LiNbSO (space group C2/m) / DFT (PBEsol) / ΔE<sub>f</sub>: -1.81 eV per atom
PSbSr<sub>2</sub>Zn (space group Ima2, orthorhombic) / MACE-MPA-0 (machine-learned potential) / average volume per atom: 29.0 Å^3/atom
AlCNb<sub>2</sub> MAX phase (space group P6<sub>3</sub>/mmc, hexagonal), S<sub>C</sub>, 1 in every 8 substituted / DFT (PBEsol) / substitution energy: 1.29 eV
In<sub>6</sub>S<sub>2</sub>Se<sub>3</sub>Te (space group Cm, monoclinic), 2D sheet, N = 2 layers / r²SCAN+D3(BJ) (remark: doubtful) / IP: 5.75 eV
BiHf<sub>2</sub>NaO<sub>6</sub> (space group C2/m, monoclinic), Nb<sub>Hf</sub>, 1 in every 6 substituted / HISS / calculated occupied-unoccupied gap: 2.761 eV / net μ<sub>spin</sub> per cell: 1 Bohr magnetons
CrNaSe<sub>2</sub> (space group R3m, rhombohedral), (11-20) surface plane, 7.4 Å thin film / hybrid DFT (HSE06) / calculated E<sub>g</sub>: 1.08 eV
AsBiSr<sub>2</sub>Zn (space group P2<sub>1</sub>/m, monoclinic), neutral Ar<sub>i</sub>, 30 atoms/cell / DFT-LDA / calculated occupied-unoccupied gap: 0.145 eV
HfTa4C5 (space group I4/m), (001) surface, 6.7 Å film / DFT (r2SCAN) / mean nearest-neighbour distance: 2.165 Å / extent of the slab's atomic coordinates along the surface normal: 4.631 Å / shortest nearest-neighbor distance: 2.081 Å
LuO<sub>8</sub>ScV<sub>2</sub> (space group I-4, tetragonal) / vdW-DF (remark: doubtful: it includes the strain energy of another functional's geometry) / ΔE<sub>f</sub>: -3.14 eV per atom
AgAu<sub>5</sub> (space group P-6m2, hexagonal), Pt<sub>Ag</sub>, 1 in every 4 substituted / DFT (PBEsol) (remark: doubtful) / D(E) averaged from about 0.4 eV below to about 0.4 eV above E<sub>F</sub>: 0.345 states/eV per atom
V3Mn2Co (space group P4/mmm), neutral Mn-on-Co antisite, 24-atom cell / PBEsol+DMFT / largest persistent d-electron local moment in the paramagnet: 0.829 Bohr magnetons / highest instantaneous on-site magnetic moment of the d electrons: 1.936 Bohr magnetons
C<sub>5</sub>Hf<sub>2</sub>Nb<sub>2</sub>V (space group R-3m, rhombohedral) / BEEF-vdW / D(E) averaged from about 0.4 eV below to about 0.4 eV above E<sub>F</sub>: 0.336 states/eV per atom
CdZnSeTe (space group I212121), neutral Zn-on-Cd antisite (site 2 of 2), 32-atom cell / hybrid DFT (HSE06) / average outward breathing displacement of the defect's nearest neighbours: -0.134 Å / maximum change in position of a host atom: 0.153 Å
full-Heusler AlCo<sub>2</sub>Fe, Sn<sub>Fe</sub>, 1 in every 8 substituted / DFT (r2SCAN) / lattice constant a: 5.699 Å / average distance from the impurity site to the 8 nearest atoms: 2.533 Å / change in average atomic volume: 2.137 %
TaGe (space group P213) / DFT (r2SCAN) / lattice constant a: 5.109 Å / density ρ: 12.63 g/cc / mean nearest-neighbour distance: 2.587 Å / shortest nearest-neighbor distance: 2.587 Å
AlC<sub>2</sub>Fe<sub>2</sub>GaLa<sub>4</sub> (space group I4/mmm, tetragonal) / r²SCAN+rVV10 / ΔE<sub>f</sub>: -0.22 eV per atom
AlLa<sub>2</sub>Rh<sub>3</sub>Si<sub>4</sub> (space group P-4m2, tetragonal), neutral v<sub>Si</sub> (site 2 of 3), relative to the pure elements, supercell of 30 atoms / LAK (remark: doubtful: it includes the strain energy of another functional's geometry) / energy of formation: 1.13 eV
Al<sub>8</sub>Mo<sub>3</sub> (space group C2/m, monoclinic) / DFT (r2SCAN) (remark: doubtful: the average over energy may be far from the value at the Fermi level itself, and can even change the other way) / D(E) averaged from about 0.4 eV below to about 0.4 eV above E<sub>F</sub>: 0.164 states/eV per atom
CoNi3Cu4 (space group R3m) / MACE-MPA-0 (machine-learned potential) / lowest Γ-point phonon frequency excluding acoustic modes (imaginary reported as negative): 47.21 1/cm
Ge<sub>4</sub>MoTaTi<sub>4</sub>Zr<sub>2</sub> (space group I4mm, tetragonal) / hybrid DFT (HSE06) / average volume per atom: 16.7 Å^3/atom
AuLaS<sub>2</sub> (space group Pmma, orthorhombic), (001) surface plane, 5.8 Å thin film / r²SCAN+rVV10+SOC (remark: doubtful: it includes the strain energy of another functional's geometry) / surface energy σ: 0.43 J/m^2
Ge<sub>2</sub>Mn<sub>6</sub>P (space group P-62m, hexagonal), (10-10) surface plane, 10.9 Å thin film / DFT (r2SCAN) / calculated E<sub>g</sub>: 0.00 eV
CuNiPd<sub>4</sub>Sn<sub>2</sub> (space group Pmmm, orthorhombic) / rVV10 / D(E) averaged from about 0.4 eV below to about 0.4 eV above E<sub>F</sub>: 0.408 states/eV per atom
Au<sub>2</sub>Ga<sub>2</sub>HfLa (space group Amm2, orthorhombic), neutral v<sub>Au</sub>, 24 atoms/cell / hybrid DFT (HSE06) (remark: doubtful: the average over energy may be far from the value at the Fermi level itself, and can even change the other way) / D(E) averaged from about 0.4 eV below to about 0.4 eV above E<sub>F</sub>: 0.535 states/eV per atom